Crystal  System  Method  Remark  Result
low-density a-InGaZnO4 (ρ = 5.53 g/cm³)  O atom (bonded to 1 In and 3 Zn; 2.77 Å from the defect) at an O vacancy (charge 0; the missing O was bonded to 2 Ga and 3 Zn; nearest metals Zn at 1.7 Å, Ga at 1.7 Å, Ga at 2.3 Å, Zn at 2.4 Å and Zn at 2.5 Å)  r2SCAN  not checked against measurements; a learned potential made the glass; with the core hole its sign may differ  initial-state O 1s binding-energy shift (relative to its element's mean in the defect-free film) 0.16 eV; initial-state O 1s binding-energy shift (relative to the same atom without the defect) 0.29 eV
amorphous SiO2 surface with an OH density of 4.1 nm⁻²  reaction Mo(CO)6 → Mo(CO)5* + CO at a full inhibitor layer of 2,2,6,6-tetramethyl-3,5-heptanedione (enol) (bound by Hthd + OH* → C11H19O2* + H2O; 1.4 per nm²), A = 1.45 nm² per cell  ωB97M-V//r2SCAN+rVV10  not checked against measurements; an unconfirmed saddle; one patch of a glass that a learned potential made; the reference layer relaxed to a lower form; the slab has a lower form  transition-state energy (relative to the separated reactants) 0.96 eV; activation barrier (from the adsorbed state) 1.61 eV; shift of the transition-state energy by the inhibitor (inhibited less uninhibited surface, each at its best site) 0.75 eV